First-principles data

| formula | system | method | remark | reaction enthalpy at 298 K [eV] |
|---|---|---|---|---|
| MoF6 + Si2H6 reaction MoF6(g) + 3/2 Si2H6(g) → Mo(s) + 3 SiF2(g) + 9/2 H2(g) | - | ωB97M(2) with measured sublimation enthalpies | the same calculation in ωB97M-V missed its lab check | -3.83 |
| the reaction WCl5(g) + 5/2 CH3OH(g) → W(s) + 5/2 HCHO(g) + 5 HCl(g) | - | ωB97M(2) with measured sublimation enthalpies | the same calculation in ωB97M-V missed its lab check | 2.70 |
| the reaction Ir(CH2CHCHCH2)Cp(g) + 10 H2O(g) → Ir(s) + CH2CHCHCH2(g) + 5 CO2(g) + 25/2 H2(g) | - | ωB97M(2) with measured sublimation enthalpies | the same calculation in ωB97M-V missed its lab check | 3.75 |
| the reaction Co(acac)2(g) + 0.6735 SiH(CH3)3(g) → Co(s) + 0.6735 Si(CH3)3(OC(CH3)(CHC(CH3)(O)))(g) + 0.9388 CHCCHCO(g) + 6/7 CO2(g) + 2.02 CH4(g) | acac: acetylacetonate | ωB97M-V with measured sublimation enthalpies | this method missed its lab check | 1.77 |
| the reaction Ti(N(CH3)2)2Cl2(g) + 3 SiH2I2(g) → TiSi2(s) + 2 CH3NCH2(g) + SiCl2(g) + H2(g) + 6 HI(g) | - | ωB97M(2) with measured sublimation enthalpies and rev-vdW-DF2's formation energy of the solid | the same calculation in ωB97M-V missed its lab check | 7.31 |
| the reaction Cu(dmap)2(g) + 2 Al(C2H5)3(g) → Cu(s) + 2 Al(C2H5)2(dmap)(g) + 2 C2H4(g) + H2(g) | dmap: 1-dimethylamino-2-propoxide | ωB97M(2) with measured sublimation enthalpies | the same calculation in ωB97M-V missed its lab check | -3.19 |